DFT (r2SCAN) gives an O atom (bonded to 3 In and 1 Zn at 2.02 to 2.22 Å) in amorphous InGaZnO4 of low density (5.24 g/cm³) (defect-free, quenched sample 2) (remark: such values missed their lab check; a learned potential made the glass) a NQCC C_Q for ¹⁷O of 1.80 MHz and an electric-field-gradient (EFG) asymmetry η of 0.23. r2SCAN on r2SCAN+rVV10 geometries predicts that a B atom (in BCl2; bonded to 2 Cl, and to O of the surface) of reacted BCl3 (split into BCl2 (on O) and Cl (on Si)) on dehydrated a-SiO2 (strained, exposed Si sites, 1.4 free OH nm⁻²) (coverage 0.69 per nm²) (remark: one small patch, and a learned potential made the glass; the surface is metastable, as it has a lower form; other products may be lower) has a B Bader charge (ground state) of 2.18 e, a Bader atomic charge q(B) in the core-hole final state, hole charge counted of 1.21 e and an adsorbate's uptake of Bader electrons in response to core ionisation (overstates the charge transfer) of 0.46.